{"compound": "tetragonal Al3CdSb5", "space_group": "P-4", "method": "r²SCAN+rVV10", "mass density [g/cc]": 4.64, "formation energy ΔEcp relative to the most competing phases [meV per atom]": 48, "E_coh [eV atom⁻¹]": 3.08}
{"compound": "tetragonal Al4Ir2Pt5Y", "space_group": "I4/mmm", "method": "DFT (r2SCAN)", "mass density [g/cc]": 14.33, "E_coh [eV atom⁻¹]": 6.20, "density of states at the Fermi level [per eV per atom]": 0.154}